{"formula": "TlAgBaF6", "sg": "P312, No. 149", "xc": "r²SCAN + SOC", "valence spin splitting [meV]": 52, "conduction spin splitting [meV]": 0.00}
{"formula": "Cs3InO3", "sg": "P21/c, No. 14", "xc": "r²SCAN + SOC", "valence spin splitting [meV]": 0.00, "valence spin splitting coefficient α [eV Å]": 0.00, "conduction spin splitting [meV]": 0.00, "conduction spin splitting coefficient α [eV Å]": 0.00}
{"formula": "La8Si5ON14", "sg": "P-1, No. 2", "xc": "r²SCAN + SOC", "valence spin splitting [meV]": 0.00, "valence spin splitting coefficient α [eV Å]": 0.00, "conduction spin splitting [meV]": 0.00, "conduction spin splitting coefficient α [eV Å]": 0.00}
{"formula": "NaCdInBr6", "sg": "P312, No. 149", "xc": "r²SCAN + SOC", "valence spin splitting [meV]": 57, "valence spin splitting coefficient α [eV Å]": 0.25, "conduction spin splitting [meV]": 0.00}
{"formula": "Cs2KCa2Br7", "sg": "I4/mmm, No. 139", "xc": "r²SCAN + SOC", "valence spin splitting [meV]": 0.00, "valence spin splitting coefficient α [eV Å]": 0.00, "conduction spin splitting [meV]": 0.00, "conduction spin splitting coefficient α [eV Å]": 0.00}
{"formula": "KGeF3", "sg": "P21/m, No. 11", "xc": "r²SCAN + SOC", "valence spin splitting [meV]": 0.00, "valence spin splitting coefficient α [eV Å]": 0.00, "conduction spin splitting [meV]": 0.00, "conduction spin splitting coefficient α [eV Å]": 0.00}
{"formula": "Fr2PtH6", "sg": "Fm-3m", "xc": "r²SCAN + SOC", "valence spin splitting [meV]": 0.00, "valence spin splitting coefficient α [eV Å]": 0.00, "conduction spin splitting [meV]": 0.00, "conduction spin splitting coefficient α [eV Å]": 0.00}
{"formula": "BeAlF5", "sg": "C2/c", "xc": "r²SCAN + SOC", "valence spin splitting [meV]": 0.00, "valence spin splitting coefficient α [eV Å]": 0.00, "conduction spin splitting [meV]": 0.00, "conduction spin splitting coefficient α [eV Å]": 0.00}
{"formula": "K3InCl4", "sg": "Cmmm, No. 65", "xc": "r²SCAN + SOC", "valence spin splitting [meV]": 0.00, "valence spin splitting coefficient α [eV Å]": 0.00, "conduction spin splitting [meV]": 0.00, "conduction spin splitting coefficient α [eV Å]": 0.00}
{"formula": "RhIr(BO3)2", "sg": "R-3, No. 148", "xc": "r²SCAN + SOC", "valence spin splitting [meV]": 0.00, "valence spin splitting coefficient α [eV Å]": 0.00, "conduction spin splitting [meV]": 0.00, "conduction spin splitting coefficient α [eV Å]": 0.00}
{"formula": "α-CaSiN2", "xc": "r²SCAN + SOC", "valence spin splitting [meV]": 0.00, "valence spin splitting coefficient α [eV Å]": 0.00, "conduction spin splitting [meV]": 0.00, "conduction spin splitting coefficient α [eV Å]": 0.00}
{"formula": "Cs4Zr6BBr17", "sg": "P-421m, No. 113", "xc": "r²SCAN + SOC", "valence spin splitting [meV]": 0.00, "conduction spin splitting [meV]": 0.00}